Calculated properties

SrPd2ZnAl(100) slab (space group I-4m2), 4.2 Å film by HSE -> density of states within about 0.2 eV of the Fermi level 0.250 states/eV per atom
MnFeB2(010) slab (space group Amm2), 8.7 Å film by HSE (remark: doubtful: it includes the strain energy of another functional's geometry) -> surface energy 3.04 J/m²
Fe3CoNi (space group R3m) by r²SCAN (remark: not the ground state; doubtful: it includes the strain energy of another functional's geometry) -> energy of formation 0.07 eV per atom
Ba8Zn3HgO12 (space group P1) by HSE -> energy of formation -2.20 eV per atom
Zr3Pt3ZnAl2, (010) film, about 12 Å thick ({10-10} on the underlying hexagonal axes), with Pd for the outermost Pt by HSE -> work function 3.79 eV
AgCu6 (space group R-3), Zn substitutional on Ag (ZnAg), 1 in 4 by PET-OMat-S (machine-learned potential) -> substitution energy -0.61 eV
IrCu3(10-10) slab (space group P63/mmc), 9.0 Å film by optB88-vdW (remark: doubtful: it includes the strain energy of another functional's geometry) -> surface energy 1.32 J/m²
InAu2Bi (space group Cm) by BLYP -> density of states within about 0.4 eV of the Fermi level 0.366 states/eV per atom
Mn2Ge, (10-10) slab, about 14 Å thick, with Fe for the outermost Mn by HSE -> computed band gap 0.00 eV
strontium pyrovanadate (space group C2/m) by GGA-PBEsol -> hole mass (harmonic mean over directions) 2.819 m_e, shear modulus (Hill average) 23.64 GPa, Young's modulus (Hill average) 63.17 GPa, Poisson's ratio (Hill average) 0.336, longitudinal speed of sound in a polycrystal 5.144 km/s
Sr2SnSb2 (space group P4/mbm) by PET-OMAD-S (machine-learned potential) -> volume 31.3 Å³ per atom
LiC2HO2(010) slab (space group P-1), 14.1 Å film by r²SCAN -> ionization potential 6.61 eV